Simulation summary

## Na4H2O2BrCl (space group Pm)
LDA results
Na2HOBr–Na2HOCl mixing energy (P21/m endmembers as reference): 3.286 meV/atom